Simulation summary

| compound | space group | case | method | result |
|---|---|---|---|---|
| InAlAsBi | #6 | neutral In antisite on the Al site (site 1 of 2), 32-atom supercell, elemental reference states | DFT-r2SCAN | defect formation energy 0.1 eV |
| wurtzite AlP (11-20) | - | 11.7 Å thick layer | PET-OMat-S (machine-learned potential) | surface energy σ 0.8 J m-2 |